{"formula": "amorphous SiO₂ with 4.1 OH/nm²", "case": "tricarbonyl(trimethylenemethane)ruthenium adsorbed on a full inhibitor layer of 2,2,6,6-tetramethyl-3,5-heptanedione (enol) (bound by Hthd + OH* → C11H19O2* + H2O; 1.4 per nm²), 1.45 nm² periodic slab, gas held at 10 Pa", "xc": "transition-state theory on HSE06-D3(BJ)//r2SCAN+rVV10", "remark": "not checked against measurements; one patch of a glass that a learned potential made; the reference layer relaxed to a lower form; the slab has a lower form; with estimated vibrations", "common logarithm of the fraction of sites occupied by the intact molecule at equilibrium at 250 °C, disregarding reactions": -9.0}
{"formula": "bare W(110) surface", "case": "HfCl4 adsorbed on a full inhibitor layer of 3-hexyne (bound by hexyne → C6H9* + ½ H2; 3.4 per nm²), less one molecule per cell,, 1.48 nm² periodic slab, gas held at 10 Pa", "xc": "transition-state theory on optB88-vdW//r2SCAN+rVV10", "remark": "not checked against measurements; with estimated vibrations", "common logarithm of the fraction of sites occupied by the intact molecule at equilibrium at 250 °C, disregarding reactions": -6.4}
{"formula": "bare Ru(0001) surface", "case": "butyl(dimethylamino)dimethylsilane adsorbed, 1.01 nm² periodic slab, gas held at 10 Pa", "xc": "transition-state theory on optB88-vdW//r2SCAN+rVV10", "remark": "not checked against measurements; crowded by its periodic images", "common logarithm of the fraction of sites occupied by the intact molecule at equilibrium at 250 °C, disregarding reactions": -1.3}
{"formula": "β-Si₃N₄(0001) surface with 6.0 Cl atoms and 6.0 NH groups per nm²", "case": "butanethiol adsorbed, 1.50 nm² periodic slab, gas held at 10 Pa", "xc": "transition-state theory on optB88-vdW//r2SCAN+rVV10", "remark": "not checked against measurements", "common logarithm of the fraction of sites occupied by the intact molecule at equilibrium at 250 °C, disregarding reactions": -8.4}
{"formula": "bare Mo(110) surface", "case": "MoCl5 adsorbed on a full inhibitor layer of trimethoxy(propyl)silane (bound by Si(nPr)(OMe)3 → SiC5H13O2* + CH2O* + ½ H2; 2.0 per nm²), less one molecule per cell,, 1.54 nm² periodic slab, gas held at 10 Pa", "xc": "transition-state theory on optB88-vdW//r2SCAN+rVV10", "remark": "not checked against measurements; its electronic state is in doubt; with estimated vibrations", "common logarithm of the fraction of sites occupied by the intact molecule at equilibrium at 400 °C, disregarding reactions": 0.0}
{"formula": "bare Cu(111) surface", "case": "RuO4 adsorbed on a full inhibitor layer of pyrrole (bound by pyrrole → C4H4N* + ½ H2; 4.0 per nm²), 1.48 nm² periodic slab, gas held at 10 Pa", "xc": "transition-state theory on optB88-vdW//r2SCAN+rVV10", "remark": "not checked against measurements; with estimated vibrations", "common logarithm of the fraction of sites occupied by the intact molecule at equilibrium at 250 °C, disregarding reactions": 0.0}
{"formula": "amorphous Al₂O₃ with 7.2 OH/nm²", "case": "tetrakis(dimethylamido)hafnium adsorbed on a full inhibitor layer of aniline (bound by aniline + OH* → C6H6N* + H2O; 4.5 per nm²), less one molecule per cell,, 1.11 nm² periodic slab, gas held at 10 Pa", "xc": "transition-state theory on optB88-vdW//r2SCAN+rVV10", "remark": "not checked against measurements; one patch of a glass that a learned potential made; the slab has a lower form; with estimated vibrations", "common logarithm of the fraction of sites occupied by the intact molecule at equilibrium at 250 °C, disregarding reactions": -6.5}
{"formula": "amorphous HfO₂ with 6.7 OH/nm²", "case": "methoxo(methyl)bis(methylcyclopentadienyl)hafnium adsorbed on a full inhibitor layer of trimethoxy(propyl)silane (bound by Si(nPr)(OMe)3 + H* → SiC5H13O2* + CH4O; 2.5 per nm²), less one molecule per cell,, 1.19 nm² periodic slab, gas held at 10 Pa", "xc": "transition-state theory on optB88-vdW//r2SCAN+rVV10", "remark": "not checked against measurements; one patch of a glass that a learned potential made; with estimated vibrations", "common logarithm of the fraction of sites occupied by the intact molecule at equilibrium at 250 °C, disregarding reactions": -2.6}
{"formula": "bare TiN(100)", "case": "tetraisopropoxohafnium adsorbed, 1.78 nm² cell, gas at 10 Pa", "xc": "transition-state theory on rev-vdW-DF2//r2SCAN+rVV10", "remark": "not checked against measurements", "common logarithm of the fraction of sites occupied by the intact molecule at equilibrium at 250 °C, disregarding reactions": 0.0}